Relaxed structures from a DFT study of the aqueous equilibrium [Hf(OH)6]²⁻ + C6H6O3 ⇌ [Hf(C6H5O3)(OH)5]²⁻ + H2O; ligand, in any protonation state: maltolate

They can include metastable forms and fragments. Learned potentials proposed many of the starting structures.

A dissolved species (6 C, 10 H, 1 Hf and 8 O atoms, charge -2, singlet), relaxed in B3LYP-D4 in a continuum of water:
25
pbc="F F F"
Hf -0.529 2.203 0.334
C 2.484 -0.913 0.36
C 1.205 -1.493 -0.132
O 1.157 -2.849 -0.006
C 0.086 -3.545 -0.396
C -1.005 -2.946 -0.936
C -1.047 -1.515 -1.106
O -2.045 -0.917 -1.59
C 0.154 -0.783 -0.681
O 0.199 0.527 -0.83
H 3.331 -1.26 -0.256
H 2.445 0.181 0.325
H 2.676 -1.23 1.398
H 0.2 -4.617 -0.228
H -1.861 -3.551 -1.238
O 1.329 2.699 1.201
O -1.426 3.865 1.21
O 0.007 3.313 -1.368
O -0.667 0.878 1.984
O -2.461 1.638 -0.281
H -1.451 0.313 1.998
H 1.56 2.305 2.053
H -2.369 4.021 1.065
H -2.433 0.799 -0.779
H 0.46 2.879 -2.103

A dissolved species (6 C, 10 H, 1 Hf and 8 O atoms, charge -2, singlet), relaxed in B3LYP-D4 in a continuum of water:
25
pbc="F F F"
Hf 0.209 -1.141 1.946
C -2.071 -0.13 -1.628
C -0.779 0.609 -1.653
O -0.811 1.698 -2.473
C 0.26 2.482 -2.626
C 1.427 2.241 -1.978
C 1.554 1.115 -1.087
O 2.615 0.862 -0.458
C 0.363 0.264 -0.957
O 0.413 -0.803 -0.184
H -2.261 -0.618 -2.6
H -2.056 -0.898 -0.847
H -2.906 0.562 -1.434
H 0.077 3.31 -3.311
H 2.277 2.91 -2.127
O -0.697 0.755 2.071
O 0.878 -3.076 1.461
O -1.795 -1.839 1.856
O 2.099 -0.244 2.169
O 0.304 -1.553 3.985
H -1.905 -2.79 1.72
H -1.63 0.836 1.833
H 2.398 0.131 1.318
H 1.11 -1.335 4.472
H 0.927 -3.347 0.534

A dissolved species (6 C, 10 H, 1 Hf and 8 O atoms, charge -2, singlet), relaxed in B3LYP-D4 in a continuum of water:
25
pbc="F F F"
Hf 0.227 -1.113 1.939
C -1.977 -0.107 -1.629
C -0.681 0.627 -1.66
O -0.706 1.736 -2.45
C 0.369 2.521 -2.571
C 1.532 2.257 -1.923
C 1.649 1.107 -1.063
O 2.705 0.833 -0.431
C 0.452 0.265 -0.959
O 0.477 -0.812 -0.197
H -2.507 0.009 -2.586
H -1.808 -1.173 -1.431
H -2.63 0.281 -0.827
H 0.194 3.368 -3.236
H 2.384 2.928 -2.049
O -0.663 0.792 2.001
O 0.886 -3.061 1.503
O -1.779 -1.795 1.764
O 2.125 -0.251 2.205
O 0.302 -1.456 3.994
H -1.889 -2.749 1.652
H -1.531 0.915 1.595
H 2.452 0.115 1.361
H -0.47 -1.862 4.41
H 0.888 -3.377 0.59

A dissolved species (6 C, 10 H, 1 Hf and 8 O atoms, charge -2, singlet), relaxed in B3LYP-D4 in a continuum of water:
25
pbc="F F F"
Hf 0.576 2.114 -0.1
C -0.63 -1.351 2.203
C -0.6 -1.725 0.763
O -0.49 -3.07 0.571
C -0.443 -3.593 -0.657
C -0.501 -2.822 -1.772
C -0.611 -1.389 -1.668
O -0.651 -0.635 -2.676
C -0.675 -0.85 -0.303
O -0.798 0.453 -0.129
H -1.455 -1.868 2.72
H -0.76 -0.269 2.313
H 0.31 -1.645 2.699
H -0.354 -4.68 -0.645
H -0.455 -3.29 -2.757
O 2.136 0.739 0.255
O 0.791 1.83 -2.173
O -1.218 3.225 -0.159
O 1.783 3.796 -0.332
O 0.615 2.345 2.011
H -0.074 2.908 2.389
H -1.15 4.18 -0.029
H 0.302 1.036 -2.464
H 2.326 0.484 1.167
H 2.026 4.078 -1.224

A dissolved species (6 C, 10 H, 1 Hf and 8 O atoms, charge -2, singlet), relaxed in B3LYP-D4 in a continuum of water:
25
pbc="F F F"
Hf 0.112 -1.166 1.929
C -2.159 0.233 -1.506
C -0.765 0.742 -1.614
O -0.661 1.827 -2.432
C 0.515 2.42 -2.652
C 1.663 1.98 -2.078
C 1.652 0.842 -1.193
O 2.69 0.408 -0.629
C 0.343 0.207 -0.985
O 0.259 -0.852 -0.203
H -2.561 -0.008 -2.504
H -2.19 -0.667 -0.881
H -2.818 0.996 -1.059
H 0.433 3.272 -3.327
H 2.603 2.496 -2.283
O -0.674 0.786 1.974
O 0.704 -3.162 1.572
O -1.881 -1.876 1.873
O 2.143 -0.623 2.033
O 0.134 -1.226 4.009
H -2.047 -2.824 1.779
H -0.893 1.249 1.154
H 2.457 -0.322 1.159
H 0.912 -0.905 4.484
H 0.029 -3.826 1.38

A dissolved species (6 C, 10 H, 1 Hf and 8 O atoms, charge -2, singlet), relaxed in B3LYP-D4 in a continuum of water:
25
pbc="F F F"
Hf 0.257 -1.248 1.863
C -2.188 0.079 -1.49
C -0.859 0.744 -1.571
O -0.882 1.878 -2.327
C 0.22 2.609 -2.514
C 1.414 2.267 -1.97
C 1.537 1.084 -1.155
O 2.623 0.731 -0.626
C 0.306 0.301 -0.974
O 0.345 -0.801 -0.251
H -2.584 -0.116 -2.501
H -2.107 -0.87 -0.947
H -2.914 0.723 -0.967
H 0.038 3.485 -3.138
H 2.289 2.894 -2.147
O -0.793 0.57 2.013
O 1.119 -3.117 1.393
O -1.618 -2.227 1.774
O 2.193 -0.435 2.005
O 0.301 -1.416 3.937
H -1.646 -3.184 1.644
H -1.119 1.021 1.223
H 2.475 -0.071 1.145
H 1.054 -1.047 4.418
H 0.539 -3.855 1.163

A dissolved species (6 C, 10 H, 1 Hf and 8 O atoms, charge -2, singlet), relaxed in B3LYP-D4 in a continuum of water:
25
pbc="F F F"
Hf 0.286 -1.14 1.905
C -2.037 -0.067 -1.538
C -0.733 0.644 -1.648
O -0.777 1.746 -2.447
C 0.308 2.5 -2.643
C 1.502 2.211 -2.065
C 1.641 1.068 -1.199
O 2.728 0.771 -0.631
C 0.431 0.261 -1.009
O 0.469 -0.807 -0.238
H -1.877 -1.152 -1.467
H -2.582 0.244 -0.63
H -2.668 0.153 -2.41
H 0.115 3.345 -3.305
H 2.362 2.856 -2.252
O -0.786 0.66 2.037
O 1.136 -3.041 1.653
O -1.611 -2.054 1.598
O 2.158 -0.209 2.026
O 0.294 -1.358 3.981
H -1.635 -2.976 1.309
H -1.711 0.702 1.76
H 2.472 0.105 1.156
H -0.064 -0.641 4.521
H 0.583 -3.825 1.538

A dissolved species (6 C, 10 H, 1 Hf and 8 O atoms, charge -2, singlet), relaxed in B3LYP-D4 in a continuum of water:
25
pbc="F F F"
Hf 0.951 1.739 0.918
C -2.028 0.202 -1.804
C -1.341 -0.96 -1.174
O -1.439 -2.11 -1.896
C -0.867 -3.241 -1.473
C -0.169 -3.306 -0.311
C -0.01 -2.137 0.518
O 0.637 -2.152 1.599
C -0.65 -0.915 0.02
O -0.557 0.203 0.715
H -2.818 -0.144 -2.486
H -2.469 0.85 -1.034
H -1.318 0.817 -2.382
H -1.031 -4.074 -2.159
H 0.282 -4.251 -0.004
O 0.069 2.3 2.755
O 2.457 3.17 1.095
O -0.394 3.038 -0.062
O 1.727 1.173 -0.963
O 2.146 0.305 1.887
H 2.462 3.72 1.891
H 1.708 -0.566 1.902
H 2.425 0.505 -0.983
H 0.388 1.862 3.555
H -0.159 3.973 -0.124

A dissolved species with 12 outer waters (6 C, 34 H, 1 Hf and 20 O atoms, charge -2, singlet), relaxed in B3LYP-D4 in a continuum of water:
61
pbc="F F F"
Hf 0.182 -0.141 0.062
C -2.546 0.657 -3.352
C -1.451 1.663 -3.288
O -1.741 2.813 -3.955
C -0.859 3.815 -4.022
C 0.365 3.74 -3.441
C 0.761 2.56 -2.715
O 1.89 2.446 -2.169
C -0.236 1.488 -2.661
O 0.056 0.355 -2.034
H -2.554 0.155 -4.335
H -2.409 -0.106 -2.576
H -3.522 1.144 -3.214
H -1.239 4.668 -4.585
H 1.055 4.581 -3.523
O -0.451 1.802 0.515
O 0.457 -2.076 -0.773
O -1.873 -0.591 0.352
O 2.151 0.63 -0.057
O 0.713 -0.874 1.935
H -2.245 -1.436 0.032
H -1.387 2.007 0.354
H 2.188 1.242 -0.824
H 1.632 -0.877 2.268
H 0.147 -2.167 -1.685
O -3.004 -3.103 -0.484
H -3.746 -3.329 0.095
H -2.228 -3.596 -0.113
O 0.274 2.731 2.922
H -0.015 2.457 2.006
H -0.049 1.981 3.471
O 4.314 -0.859 0.338
H 3.532 -0.263 0.142
H 4.231 -1.003 1.299
O 3.354 -0.613 3.036
H 3.455 -0.736 3.991
H 3.232 0.363 2.895
O 3.039 -2.715 -1.311
H 2.102 -2.535 -1.036
H 3.571 -2.15 -0.705
O 2.863 1.922 2.2
H 2.003 2.253 2.552
H 2.61 1.503 1.33
O 2.186 -0.91 -3.401
H 1.457 -0.473 -2.906
H 2.574 -1.531 -2.749
O -0.584 0.315 4.052
H -0.055 -0.109 3.331
H -1.505 0.15 3.746
O -2.991 -0.316 2.782
H -3.32 -1.191 3.036
H -2.573 -0.446 1.883
O -3.377 1.576 -0.133
H -2.89 0.717 0.016
H -3.888 1.71 0.677
O -0.678 -4.168 0.47
H -0.685 -3.867 1.408
H -0.198 -3.429 0.002
O -0.568 -2.99 2.989
H -1.435 -2.645 3.25
H -0.09 -2.198 2.611

A dissolved species with 12 outer waters (6 C, 34 H, 1 Hf and 20 O atoms, charge -2, singlet), relaxed in B3LYP-D4 in a continuum of water:
61
pbc="F F F"
Hf 0.109 -0.478 -0.096
C -2.068 1.458 -3.26
C -0.709 2.065 -3.203
O -0.632 3.29 -3.787
C 0.522 3.965 -3.827
C 1.666 3.474 -3.288
C 1.677 2.186 -2.64
O 2.709 1.699 -2.106
C 0.401 1.47 -2.642
O 0.33 0.256 -2.109
H -2.161 0.781 -4.127
H -2.26 0.866 -2.357
H -2.83 2.243 -3.354
H 0.423 4.929 -4.328
H 2.583 4.062 -3.337
O -0.84 1.314 0.393
O 0.819 -2.338 -0.845
O -1.87 -1.237 -0.568
O 1.989 0.348 0.269
O 0.042 -1.227 1.842
H -1.965 -2.144 -0.237
H -1.807 1.343 0.419
H 2.355 0.793 -0.524
H 0.149 -2.179 2.04
H 0.831 -2.43 -1.813
O -2.453 -2.103 -3.05
H -2.929 -1.41 -3.531
H -2.259 -1.707 -2.152
O -0.963 -4.154 -0.025
H -0.282 -3.521 -0.398
H -0.921 -4.943 -0.584
O 0.245 -1.879 -3.812
H -0.708 -2.071 -3.663
H 0.366 -1.054 -3.285
O 5.268 1.847 2.896
H 4.287 1.778 2.766
H 5.409 2.742 3.236
O 0.324 -4.021 2.36
H -0.228 -4.239 1.568
H -0.128 -4.412 3.122
O -3.667 0.252 0.634
H -4.569 -0.006 0.398
H -3.055 -0.362 0.118
O 2.581 1.623 2.505
H 2.402 1.152 1.632
H 2.153 1.03 3.169
O 1.086 -0.093 4.091
H 0.367 0.528 4.339
H 0.731 -0.531 3.272
O -1.127 1.685 4.317
H -0.728 2.228 3.595
H -1.644 0.988 3.845
O -2.331 -0.448 3.01
H -1.494 -0.767 2.584
H -2.901 -0.191 2.252
O 0.131 3.023 2.21
H -0.241 2.422 1.503
H 1.039 2.672 2.347
O 2.662 -3.595 0.707
H 2.063 -3.847 1.434
H 2.054 -3.125 0.079
